First-principles data

## tetragonal PdIrLaAs2 (P4/nmm, No. 129)
HISS results
density of electronic states g(E) within roughly 0.4 eV on either side of the Fermi level: 0.303 states/eV per atom

## monoclinic ordered NbMoS1.5Se2.5 (Cm, No. 8), freestanding sheet, 1L nanosheet
HSE06+D3(BJ) results
theoretical bandgap energy: 0.5 eV

## Ga6Te5Se (Cm), sheet, 1 layer
TASK results
remark: doubtful
IP: 5.2 eV

## monoclinic hafnium disilicide (C2/c, No. 15), Na replacing Si (Na_Si) (next to 4 Hf and 4 Si), on 1 of 20 sublattice sites
r2SCAN meta-GGA results
density of electronic states g(E) within roughly 0.4 eV on either side of the Fermi level: 0.228 states/eV per atom

## tetragonal InRuZrSc (P4mm, No. 99)
DFT (PBEsol) results
C44: 69.70 GPa
isotropic Poisson ratio (VRH): 0.280
isotropic aggregate VP: 5.048 km s⁻¹
transverse sound velocity vt of the polycrystalline aggregate: 2.790 km s⁻¹
θD from the mean sound velocity: 347.0 K

## tetragonal InSc6N7 (I4/mmm, No. 139), O replacing N (O_N) (site 2 of 4), 14.3% O-doped
r2SCAN meta-GGA results
theoretical ε(lowest unoccupied) − ε(highest occupied): 0.000 eV

## orthorhombic vanadium monoselenide (Cmcm, No. 63), Au replacing vanadium (Au_V), on 1 of 16 sublattice sites
r2SCAN meta-GGA results
remark: doubtful: the moment doesn't fit the electron count, so bands are partly filled on this k-mesh
net spin magnetic moment per cell: 3.293 μB
largest atomic spin magnetic moment: 2.539 μB

## (100) orthorhombic CuHoS2 surface (Pnma, No. 62), film 6.7 angstroms in thickness
DFT (PBEsol) results
remark: not the ground state
largest atomic spin magnetic moment: 3.736 μB

## M'-type gadolinium tantalate
HSEsol results
theoretical maximum gap around the Fermi energy: 5.568 eV
theoretical ε(lowest unoccupied) − ε(highest occupied): 5.568 eV
largest atomic spin magnetic moment: 6.935 μB

## trigonal Ag2SrTe2 (P-3m1, No. 164), neutral Te vacancy (V_Te), 45-atom cell, μi = μi(pure element)
r2SCAN meta-GGA results
energy of formation: 2.6 eV

## Si6CGe5 (Pm), H substituting for Ge (site 2 of 5), 1 in 20
r2SCAN meta-GGA results
lattice constant a: 6.522 Å
unit-cell parameter b: 3.737 Å
cell length c: 9.297 Å
mean distance between the dopant and its 4 nearest neighbours: 2.290 Å
ΔV_atom/V_atom: -1.634 %

## NbPt, (100) film, about 9 Å thick, with V for the outermost Nb
SCAN+rVV10 results
density of electronic states g(E) within roughly 0.2 eV on either side of the Fermi level: 0.897 states/eV per atom
spin polarization near the Fermi level: -5.15 %
largest atomic spin magnetic moment: 1.768 μB

## (11-20) trigonal Zn2AgAu2Sr surface (P-3m1, No. 164), film 8.9 angstroms in thickness
HISS+SOC results
vacuum work function: 3.8 eV

## orthorhombic Au7PdNb (Imm2, No. 44)
PET-OMAD-S (machine-learned potential) results
GH: 27.29 GPa
aggregate Young's modulus Y (VRH): 77.74 GPa
Γ-point frequency of the computational cell's topmost phonon branch: 174.3 cm⁻¹
energy relative to the composition-weighted average of NbPd8 and NbAu8 in their I4/mmm forms: -17.31 meV atom⁻¹
isotropic Poisson ratio (VRH): 0.424
isotropic aggregate VP: 3.448 km s⁻¹

## tetragonal MgBaGe (P4/nmm, No. 129)
optB88-vdW results
density of electronic states g(E) within roughly 0.4 eV on either side of the Fermi level: 0.150 states/eV per atom

## (11-20) rhombohedral MoZnF6 surface (R-3, No. 148), film 7.8 angstroms in thickness
PET-OMat-S (machine-learned potential) results
surface energy: 0.6 J/m^2